Computed values

Within GGA-PBE, Ca$_{2}$Ge$_{2}$Sc$_{3}$Si$_{2}$ (space group P2$_{1}$/c, #14) is found to have a net magnetic moment μ of 0.05 μ_B/atom.

Ba$_{2}$Ni$_{3}$O$_{8}$ (space group R$\bar{3}$m, #166) was studied in r2SCAN+U, where its net magnetic moment μ equals 0.00 μ_B/atom.

Within r2SCAN+rVV10, Rb9Mn2Se4Cl5 (space group I4/mmm) is found to have a net magnetic moment μ of 0.00 μ_B/atom.

Within r²SCAN, TiMo2C3 (space group P-3m1) is found to have a net magnetic moment μ of 0.00 μ_B/atom.

Cs3Cu4O8 (space group P-1) was studied in r²SCAN, where its net magnetic moment μ equals 0.07 μ_B/atom.

Within GGA-PBE, Mg2NbN3 (space group C2/c) is found to have a net magnetic moment μ of 0.00 μ_B/atom.

Mg4CdS5 (space group I4/mmm) was studied in HSEsol, where its net magnetic moment μ equals 0.00 μ_B/atom.

CoFeIrMn (space group F$\bar{4}$3m, #216) was studied in r²SCAN, where its net magnetic moment μ equals 2.25 μ_B/atom.

NH4F (space group P-43m) was studied in r2SCAN+rVV10, where its net magnetic moment μ equals 0.00 μ_B/atom.

InAlN2 (space group Pmc21) was studied in r²SCAN, where its net magnetic moment μ equals 0.00 μ_B/atom.

Ti4TaTc4 (space group I4mm) was studied in LDA, where its net magnetic moment μ equals 0.00 μ_B/atom.

Within r2SCAN+rVV10, LaAlN2 (space group P4/nmm) is found to have a net magnetic moment μ of 0.00 μ_B/atom.

B$_{2}$Co$_{2}$O$_{5}$ (space group P$\bar{1}$, #2) was studied in r2SCAN+U, where its net magnetic moment μ equals 0.00 μ_B/atom.

Within r²SCAN, I$_{2}$La$_{2}$Te (space group R$\bar{3}$m, #166) is found to have a net magnetic moment μ of 0.00 μ_B/atom.

Within r²SCAN, B$_{2}$NiV$_{2}$ (space group P4/mbm, #127) is found to have a net magnetic moment μ of 0.00 μ_B/atom.

Within r2SCAN+rVV10, AgBi2Se3Cl (space group P21/m) is found to have a net magnetic moment μ of 0.00 μ_B/atom.

NbS$_{2}$Sr (space group R$\bar{3}$m, #166) was studied in r²SCAN, where its net magnetic moment μ equals 0.75 μ_B/atom.

Within r²SCAN, BSb$_{3}$Zr$_{5}$ (space group P6$_{3}$/mcm, #193) is found to have a net magnetic moment μ of 0.00 μ_B/atom.

Bi$_{2}$Mn$_{3}$Se$_{6}$ (space group C222, #21) was studied in r2SCAN+rVV10, where its net magnetic moment μ equals 0.45 μ_B/atom.

Within r2SCAN+D4, LiY3Br4 (space group P21/m) is found to have a net magnetic moment μ of 0.00 μ_B/atom.

AlSiTc$_{2}$ (space group P4mm, #99) was studied in r²SCAN, where its net magnetic moment μ equals 0.00 μ_B/atom.

Within r2SCAN+rVV10, BHgO$_{2}$ (space group C2/c, #15) is found to have a net magnetic moment μ of 0.00 μ_B/atom.

Within r²SCAN, Mg$_{3}$N$_{4}$W (space group P$\bar{4}$3m, #215) is found to have a net magnetic moment μ of 0.00 μ_B/atom.

Within r²SCAN, LaMnPt (space group Pnma, #62) is found to have a net magnetic moment μ of 0.00 μ_B/atom.

Within r²SCAN, AsPdRh (space group P4/nmm, #129) is found to have a net magnetic moment μ of 0.00 μ_B/atom.

CMnNU (space group Pnma, #62) was studied in r2SCAN+rVV10, where its net magnetic moment μ equals 0.00 μ_B/atom.

Within GGA-PBE, Cl$_{6}$PtTl$_{2}$ (space group Fm$\bar{3}$m, #225) is found to have a net magnetic moment μ of 0.00 μ_B/atom.

Within r2SCAN+rVV10, Ac3SbS3 (space group R3c) is found to have a net magnetic moment μ of 0.00 μ_B/atom.

Cu4IBr2Cl (space group Pm) was studied in r2SCAN+rVV10, where its net magnetic moment μ equals 0.00 μ_B/atom.

Within r²SCAN, double perovskite MoO$_{6}$ScSr$_{2}$ is found to have a net magnetic moment μ of 0.10 μ_B/atom.

LiOH·H$_{2}$O (space group C2/m, #12) was studied in r2SCAN+rVV10, where its net magnetic moment μ equals 0.00 μ_B/atom.

BeN$_{2}$Na$_{4}$ (space group R$\bar{3}$m, #166) was studied in r²SCAN, where its net magnetic moment μ equals 0.00 μ_B/atom.